DFT results

We ran ωB97M-V//ωB97X-D3(BJ) on the gas-phase dissociative electron attachment e⁻ + RuOCl → RuCl⁻ + O (remark: not checked against measurements; a ground state's spin is unsure) and found that its thermochemical threshold energy at 0 K is 3.13 eV.
When a nitrogen-on-oxygen substitution next to a nitrogen-on-oxygen substitution (NO–NO) in InGaZnO4 (P2/m) (ordered cation sublattice, most stable configuration taken separately for each charge state) is calculated with r²SCAN (remark: its two charges lie on unlike sites or axes; not checked against measurements), the transition level above valence band (+1/-1) is 1.15 eV, the pressure coefficient of the transition level's height above the valence band (+1/-1) is -5 meV/GPa and the pressure coefficient of the transition level's depth below the conduction band (+1/-1) is 25 meV/GPa.
When the dissociation of BHOCH(CH2N(CH3)2)(CH3)* into dmap* and BH* on the Cu(111) surface (dmap: 1-dimethylamino-2-propoxide) is calculated with optB88-vdW//rev-vdW-DF2 (remark: not checked against measurements), the reaction energy (each species adsorbed separately) is 1.08 eV.
When an isolated Cu adatom on W(110) with 25% Ge in the top layer is calculated with transition-state theory on r2SCAN+rVV10 (remark: not checked against measurements; the added element's arrangement is assumed; the prefactor is assumed, and may be tenfold off), the rate per path of exchange with a surface atom (25 °C) is 190000 s⁻¹, the rate per path of exchange with a surface atom (100 °C) is 4.8e+06 s⁻¹, the rate per path of exchange with a surface atom (250 °C) is 1.9e+08 s⁻¹ and the rate per path of exchange with a surface atom (400 °C) is 1.5e+09 s⁻¹.
We ran scalar-relativistic r2SCAN on an isolated pair of neutral Ca and V atoms (lowest electronic state found, spin-unrestricted) and found that its net number of unpaired spins (1.1 Å apart) is 3, its net number of unpaired spins (1.2 Å apart) is 3, its net number of unpaired spins (1.3 Å apart) is 3, its net number of unpaired spins (1.4 Å apart) is 3, its net number of unpaired spins (1.5 Å apart) is 5 and its net number of unpaired spins (1.6 Å apart) is 5.
We ran rev-vdW-DF2 on RuH(PF2)(PF3)* dissociation into RuH(PF2)* and PF3* on Ru(0001) (remark: an earlier saddle may be higher) and found that its Ru-F distance in the transition state (breaking bond) is 2.85 Å, its magnitude of the transition state's imaginary frequency (rigid slab) is 87 cm-1, its net Bader charge on the adsorbate in the transition state is -0.48 e and its zero-point correction to the forward barrier is -0.04 eV.
We ran rev-vdW-DF2 on the reaction W(CO)6(g) + 2 SiH3N(CH3)2(g) → WSi2(s) + 2 HN(CH3)2(g) + 6 CO(g) + 2 H2(g) (remark: this method missed its lab check, putting depositions too far uphill) and found that its electronic reaction energy is 4.15 eV, its reaction free energy with each gas at 1 bar (200 °C) is -0.52 eV, its reaction free energy with each gas at 1 bar (300 °C) is -1.44 eV and its reaction free energy with each gas at 1 bar (400 °C) is -2.34 eV.
When carbon at an interstitial site (C(i)) in 2H-AlN (charge 0, spin 1, about Cs symmetry, nucleus: N with 4 Al at 1.88 to 1.92 Å, 2.9 Å from the atom with the most spin) is calculated with PBEsol on HSE06 geometries (remark: the ground state is unsure), the isotropic ¹⁴N hyperfine coupling a is 7.69 MHz, the axial ¹⁴N hyperfine coupling b (A∥ = a + 2b) is 1.14 MHz, the quadrupole coupling eQVzz/h of ¹⁴N is 0.13 MHz and the net spin on the atom (in its Voronoi cell) is 0.049 electrons.
When As substituting for Si at the Σ5 (210)[001] symmetric tilt grain boundary in fluorite NiSi2 (one Si atom replaced by solute per 1.30 nm² of GB, 0.9 Å from the boundary plane) is calculated with r²SCAN (remark: not checked against measurements), the segregation energy from a substitutional site in bulk NiSi2 (negative if bound) is -0.52 eV.
When B2H6 on Si0.5Ge0.5(100)-(2×1):Cl, one Cl on every dimer atom (adsorbed as the whole molecule, 0.82 per square nanometre) is calculated with r2SCAN+rVV10 (remark: one random arrangement of the alloy), the net Bader charge on the adsorbate is -0.01 e and the vacuum level shift on adsorption is 0.01 eV.
We ran GGA-PBEsol on GaN (wurtzite), Li content 12.5% and Hf content 25% of cation sites (zero stress, one Ga30Hf12Li6N48 special quasirandom structure (SQS), single-domain) (remark: not checked against measurements) and found that its piezoelectric constant e33 is 2.84 C/m², its piezoelectric constant e31 is -0.52 C/m², its piezoelectric constant e15 is -0.19 C/m² and its piezoelectric constant e31,f of a clamped film is -2.47 C/m².
When the reaction SiH3(g) + Cl* → SiH3Cl(g) (abstraction by a radical) at a surface Ge atom on Cl-terminated Ge(001)-(2×1) (2.56 nm² surface cell) is calculated with RPBE//r2SCAN+rVV10 (remark: not checked against measurements), the reaction energy (from the separated reactants to the separated products) is -1.26 eV, the reaction energy (from the separated reactants to the adsorbed products, before desorption) is -1.19 eV and the desorption energy of the gaseous product is -0.07 eV.